Calculated properties

At the LAK level, AuGa2 (Fm-3m) (r2SCAN structure) shows a v_F (Fermi-surface average) of 13.2 ×10⁵ m/s.
According to LAK on r²SCAN geometries, an O atom (bonded to 2 In and 1 Ga; 2.97 Å from the defect) at an O vacancy (charge +2; the missing O was bonded to 1 In and 3 Zn; nearest metals Zn at 2.0 Å, Zn at 2.1 Å, In at 2.3 Å, Zn at 2.6 Å and In at 3.2 Å) in non-crystalline InGaZnO4 (remark: such values missed their lab check; a learned potential made the glass; the sign means little, as η is near 1) has a ¹⁷O C_Q of -3.56 MHz.
At the LAK + Boltzmann transport with a constant mean free path level, tetragonal Zr2Sb (I4/mmm) (r²SCAN geometry) (remark: not checked against measurements) shows an orbital contribution to the transverse MR ratio (3-axis avg., B·λ = 100 T·nm) of 2.2 %, an orbital contribution to the transverse MR ratio (3-axis avg., B·λ = 1000 T·nm) of 59 %, an orbital LMR at B × MFP = 100 T nm (mean of three axes) of 1.0 % and an orbital LMR at B × MFP = 1000 T nm (mean of three axes) of 19 %.
At the ωB97X-D3(BJ) level, gaseous Zr(OEt)3 (name: triethoxozirconium) shows a distance from central Zr to ligand O of 1.931 angstrom, a min ∠O-Zr-O of 119 ° and a widest O–Zr–O angle of 120 °.
According to r²SCAN+rVV10, the band of the bend of OH bonded to two Hf (mixed with the Hf-O stretch of OH bonded to two Hf; the 4th highest in wavenumber of 5 such; one mode per cell) at the reacting site after the step O-H* + HfBr4 → O-HfBr3* + HBr on HfO2(-111) (monoclinic, hydroxylated, terminal OH 2.3/nm², bridging OH 2.3/nm²) (1.3 nm² supercell) (remark: such values missed their lab check in r2SCAN+rVV10; the product may have lower forms; less sure, as it couples to atoms that were held) has a harmonic frequency of 607 cm-1.
According to a collision-limit estimate on ωB97M(2)//PBE0-D3(BJ) with Lindemann falloff, the gas-phase reaction Al(CH3O)Cl2 → AlCl2 + CH3O (remark: not checked against measurements) has a common logarithm of an upper bound to k in s⁻¹ at 300 °C, N2 bath gas at 100 Pa of -24.3.
According to PBEsol on r²SCAN+rVV10 geometries, rutile TiO2–SiO2 with (100) superlattice ordering (alternating 7 and 1 cation planes, zero stress, space group P2/m, ideal rutile axes) (remark: not checked against measurements) has a mean Born effective charge Z*_aa of Ti of 5.70 e, an average Born effective charge of Ti along the b axis of 5.76 e, an average Born effective charge of Ti along the c axis of 7.63 e, a mean Born effective charge Z*_aa of Si of 6.28 e, an average Born effective charge of Si along the b axis of 5.31 e and an average Born effective charge of Si along the c axis of 4.27 e.
According to r²SCAN on r²SCAN+rVV10 geometries, one Xe atom in hydrogenated amorphous carbon (a-C:H) with 36% H (modelled as C96H54) (at one cell's bottleneck, in a ring of 21 C atoms, centred 1.62 Å from the nearest atom of the undisturbed glass, closest contact Xe to H 2.14 Å) (remark: not checked against measurements; the glass is a bond-switching model) has an activation energy for permeation, from the gas phase to the top of the easiest path through the glass of 4.68 eV and an energy barrier for diffusion along the easiest path through the glass (highest point minus lowest-energy site) of 3.06 eV.
According to r²SCAN ΔSCF, a vacancy of Sc next to interstitial H in cubic Sc2O3 (Ia-3) (charge -2, on the Sc site with 6 O at 2.08 to 2.16 Å, atom: Sc with 6 O at 1.99 to 2.22 Å, 3.2 Å from the defect) (remark: such values missed their lab check, which had only other elements) has a Sc 2p core-level shift relative to the same site in the perfect crystal of -0.85 eV, a Sc 2p XPS chemical shift vs. the mean of all scandium sites in the defect-free crystal of -0.77 eV, an initial-state contribution to the Sc 2p core-level shift relative to the same site in the perfect crystal of -0.85 eV and a final-state contribution to the Sc 2p core-level shift relative to the same site in the perfect crystal of 0.00 eV.
According to HSE06 on r²SCAN geometries, an In atom (bonded to 6 O; to 5 O without the defect; 2.58 Å from the defect) at interstitial H (charge +1; as a hydroxyl; nearest metals Zn at 2.4 Å, In at 2.6 Å, In at 2.6 Å, Ga at 2.9 Å and Ga at 3.0 Å) in amorphous In-Ga-Zn-O (In:Ga:Zn = 1:2:1) (remark: such values missed their lab check, which had only other elements; a learned potential made the glass) has an indium-115 quadrupolar coupling C_Q of -200 MHz.
According to GGA-PBEsol, cubic LiPtIn2 (Fm-3m) (r²SCAN geometry) has a product of bulk resistivity and electron mean free path, ρ₀λ, for constant mean free path of 11.9 ×10⁻¹⁶ Ω m².
According to r²SCAN+rVV10, the reaction Hf* + 4 F* + 4 Al(CH3)3(g) → Hf vacancy + Hf(CH3)4(g) + 4 AlF(CH3)2(g) at a top Hf atom (originally bonded to 6 F) on HfF4 in the amorphous phase (surface unit cell of 1.39 nm²) (remark: this method missed its lab check on which materials etch; one site of one small amorphous model) has an overall reaction energy, normalized per atom removed of 4.17 eV.
According to transition-state theory on r²SCAN+rVV10, bis(ethylcyclopentadienyl)ruthenium adsorbed on a full inhibitor layer of N,N-dimethylaniline (bound by PhNMe2 → C8H10N* + ½ H2; 1.9 per nm²), less one molecule per cell, on clean Ru(0001) (1.57 nm² surface unit cell) (remark: not checked against measurements; with estimated vibrations) has an Arrhenius parameter E_a of molecular desorption at 250 °C of 1.04 eV, a log10 of the attempt frequency for molecular desorption in s⁻¹ at 250 °C of 18.2, a log10[k_des,mol (s⁻¹)] at 150 °C of 5.8, a log10[k_des,mol (s⁻¹)] at 250 °C of 8.2 and a log10[k_des,mol (s⁻¹)] at 350 °C of 9.8.
According to r²SCAN+rVV10, the band of the O-H stretch of weakly hydrogen-bonded OH bonded to Si (2 modes per cell) at the reacting site before the step O-H* + SiPh(OMe)3 → O-SiPh(OMe)2* + MeOH on α-cristobalite SiO2(101) with 4.9 single silanols per nm² (1.6 nm² cell) has a mean length of the bonds involved in the stretch of 0.968 angstrom, an interatomic force constant along the bond axis, from the Cartesian Hessian of 47.1 eV/Å² and a H···O hydrogen bond distance of 2.30 angstrom.
At the transition-state theory on rev-vdW-DF2//r²SCAN+rVV10 level, the etch step CH3Cl(g) → CH3 (on 2 Cu) + Cl (on 4 Cu) (CH3Cl breaking its C-Cl bond) on bare Cu(100) (1.01 nm² cell) (remark: not checked against measurements) shows a log10 of the gas-surface reaction rate per open site in s⁻¹ at 1 Torr and 25 °C, gas phase as the initial state of -1.1, a log10 of the gas-surface reaction rate per open site in s⁻¹ at 1 Torr and 250 °C, gas phase as the initial state of 1.0, a log10 of the gas-surface reaction rate per open site in s⁻¹ at 1 Torr and 600 °C, gas phase as the initial state of 2.4, a log10 of the surface reaction rate constant in s⁻¹ at 25 °C, from the adsorbed state of 3.6, a log10 of the surface reaction rate constant in s⁻¹ at 250 °C, from the adsorbed state of 7.8 and a log10 of the surface reaction rate constant in s⁻¹ at 600 °C, from the adsorbed state of 10.2.
At the harmonic transition-state theory on rev-vdW-DF2 level, Al(N(CH3)2)3* + CuI* → Al(N(CH3)2)3I* + Cu* on the Al-terminated θ-CuAl2(001) surface (remark: this method missed its lab check on barriers; the saddle is only one stage's, and another may be higher; DFT didn't follow the whole path) shows a log10 of the site-normalized forward rate constant in s⁻¹ at unit coverages, 200 °C of -2.1, a log10 of the site-normalized forward rate constant in s⁻¹ at unit coverages, 300 °C of 0.3 and a log10 of the site-normalized forward rate constant in s⁻¹ at unit coverages, 400 °C of 2.0.
According to r²SCAN on r²SCAN+rVV10 geometries, the reaction Ta-N + H2O → Ta-OH + H-N of one molecule with one Ta-N bond in amorphous Ta3N5 (at one 2.06 Å bond picked for a low transition state, with the attacked Ta bonded to 6 N, and the leaving N to 3 Ta at angles of 103° and 119° to the bond) (remark: barely checked against measurements; a learned potential made the glass; other bonds change too; probably about 0.2 eV too low, to judge by coupled cluster on molecules; the search is unsure in glasses with a metal; includes the molecule's move from another atom, where it may react more easily; the attacked bond doesn't fully break) has a ΔE‡ relative to the molecule's lowest minimum beside the bond of 0.33 eV.
At the RPBE level, hydrogen at the coincidence-lattice interface of copper (111) with the tantalum-terminated (0001) face of WC-type TaN (area per solute 0.66 nm², supercell with 4:3 surface cells, rotation angle 30°, in-plane strains in TaN of -0.6% and -0.6%) (remark: the same calculation in r2SCAN missed its lab check; an idealized interface, with no sites tried inside the TaN; the conductor would break within itself first) shows a solute-induced change in the work of separation per solute atom in the Rice-Wang model, solute on the Cu side after fracture (negative = embrittling) of 0.00 eV.
At the ωB97M-V/SMD//B3LYP-D4 level, the first intermediate in the aqueous cleavage of the Si-Ge bond of Si(GeH3)(OH)2-GeH3 (a cluster model of SiGe) by OH⁻ (3 further explicit waters, etchant at 1 mol/L, associative path; at this point: adduct) shows a WBI of the Si–Ge bond to the leaving group of 0.70, an intrinsic atomic orbital (IAO) charge on the Si center of 1.29 e and a leaving-germanium IAO charge of -0.01 e.
According to GGA-PBEsol, cleavage through a sheet of interstitial H in the (0001) plane of Co (P63/mmc) (4.78 H per nm² or 1 per 4 primitive cells of the plane, neutral cell, cut between atomic planes 1.98 Å apart, with H in the crystal before cleaving) has a net Bader charge of hydrogen of -0.26 e, a nearest H–Co separation of 1.768 angstrom, a H magnetic moment of 0.02 μ_B and a dilation normal to the plane of the sheet of 0.04 angstrom.
At the GGA-PBEsol level, cubic Rh (Fm-3m) (constant hydrostatic P = −2 GPa, tension ∥ [111], other σ_ij relaxed, σ and ε referenced to the state under P alone) (remark: past the first instability in r2SCAN) shows a tensile Cauchy stress σ at a strain of 25% of 40.2 GPa.
At the r²SCAN+rVV10 level, wurtzite GaN with 33.3% Gd on the cation sublattice ((0001) film, in-plane biaxial strain +3%, a single quasi-random Ga32Gd16N48 configuration) (remark: not checked against measurements) shows a thickness-mode electromechanical coupling coefficient kt² of 11.6 %.
At the GGA-PBEsol level, tungsten cluster (2 atoms) on α-phase Al2O3(0001) (fluorinated, 15.3 μ-F per nm²) (most stable cluster geometry obtained, surface reaction not included) (remark: the same calculation in r2SCAN+rVV10 missed its lab check; the flat form isn't level) shows an E_b/n relative to isolated adatoms (positive = attractive) of 2.69 eV, an energy to remove one atom from the cluster as an isolated adatom of 5.39 eV, an E_form per atom (vs. bulk metal) of 6.44 eV and a binding energy per atom relative to free atoms (positive = bound) of 2.71 eV.
According to HSE06+rVV10 on r²SCAN+rVV10 geometries, one Mo atom on free-standing graphene with a six-atom hole (one ring) whose 6 rim atoms each carry one F (remark: the same calculation in r2SCAN+rVV10 missed its lab check; the highest hop lies on one face, not in the crossing) has a ΔE_TS for atom permeation, referenced to the gas-phase atom of 0.59 eV and an energy at the top of the pass-through path measured from the adatom state on the pristine monolayer of 0.86 eV.
According to r²SCAN+rVV10 + spin-orbit coupling, free-standing monolayer PdSe2 (pentagonal) has a calculated E_g of 1.60 eV.
According to r²SCAN+rVV10, one Cd atom on free-standing monolayer 1H-WS2 with one S vacancy in the upper face (where it lands from below) has a Q_B(Cd) of 0.09 e, a μ_Cd (Hirshfeld) of 0.00 μ_B, a total magnetization of 0 μ_B and a minimum Cd–S separation of 3.42 angstrom.
According to LAK on r²SCAN geometries, an In atom (bonded to 5 O; to 4 O without the defect; 2.92 Å from the defect) at interstitial H (charge -1; as a hydroxyl; nearest metals In at 2.5 Å, Zn at 2.6 Å, In at 2.7 Å, In at 2.9 Å and In at 2.9 Å) in a-InZnO (In:Zn = 2:1) (remark: such values missed their lab check, which had only other elements; a learned potential made the glass; it may ionize in a larger cell; metals trap two of the electrons, and in HSE06 such forms are almost never as stable as charge +1; includes a lasting rearrangement of the glass) has an indium-115 quadrupolar coupling C_Q of -217 MHz.
According to HSE06 (relaxed in HSE06), a-InGaZnO (In:Ga:Zn = 5:1:6) with one O atom replaced by N (site: O, original bonds: In 1.99/2.19/2.20/2.24 Å, Fermi level: CBM, reference states: ½N2 and ½O2) (remark: a learned potential made the glass; not checked against measurements, and a related check on crystals missed; one site in one model) has an energy of formation for charge state +1 of 5.39 eV, an energy of formation for charge state 0 of 4.79 eV and an energy of formation for charge state -1 of 3.36 eV.
According to r²SCAN on r²SCAN+rVV10 geometries, a free-standing (111) film of 5 cation layers cut from monoclinic (P21/c) ZrO2 (with 5 H2O taken up on each face per 49 Å² cell) (remark: not checked against measurements; some molecules are loosely bound and turn easily; sensitive to the arrangement of H) has a vacuum-level difference ΔE_vac between the two sides (absolute value) of 0.01 eV.
According to ωB97M-V without VV10//ωB97X-D3(BJ), gaseous P(vinyl) (name: vinylphosphorus) (remark: not checked against measurements) has an isotropic static electronic polarizability of 7.15 Å³.
At the ωB97M-V/SMD//B3LYP-D4 level, the aqueous-phase reaction between H2O2 and Ge(SiH3)4 forming H2O and Ge(SiH3)3(OSiH3) (1 M in pure H2O, no dissociation, no explicit solvent waters) (remark: checked against only a few measurements) shows a free-energy change ΔG from reactants to products at 25 °C of -399.5 kJ mol⁻¹ and a ΔE_elec of reaction of -412.7 kJ mol⁻¹.
At the scalar-relativistic Hartree-Fock level, an isolated neutral Nb–Ag atom pair (head-on approach along the lowest potential curve found, at the stated c.m. energy) (remark: not checked against measurements) shows a minimum internuclear distance at a collision energy of 1 eV of 2.331 angstrom, a minimum internuclear distance at a collision energy of 3 eV of 2.093 angstrom, a minimum internuclear distance at a collision energy of 10 eV of 1.767 angstrom, a minimum internuclear distance at a collision energy of 30 eV of 1.460 angstrom, a minimum internuclear distance at a collision energy of 100 eV of 1.162 angstrom and a minimum internuclear distance at a collision energy of 300 eV of 0.922 angstrom.